Calculated properties

GGA-PBEsol run on Zn₂HgCd₃Te₆ (space group Cm), +3% biaxial (100) strain at constant perpendicular cell length finished: lowest optical phonon at the zone centre (negative if imaginary) = 27.78 cm⁻¹